DFT results

According to vdW-DF-cx, CuAlSnTe4 (space group I-4) has a calculated smallest direct gap of 0.529 eV. According to GLLB-SC, Al<sub>2</sub>GaN<sub>4</sub>Sc (space group Cmmm) (+1.5% uniaxial strain along [100]) has a calculated smallest direct gap of 4.172 eV. According to DFT-r2SCAN, Zn5S4Se (space group I-4) has a calculated smallest direct gap of 2.513 eV. At the HSE06+D3 level, H<sub>2</sub>Mg<sub>2</sub>O<sub>3</sub> (space group P-3m1) (-2% uniaxial strain along [11-20]) shows a calculated smallest direct gap of 5.849 eV, an energy relative to the unstrained cell of 2.395 meV/atom and a uniaxial stress, positive in tension of -4.305 GPa.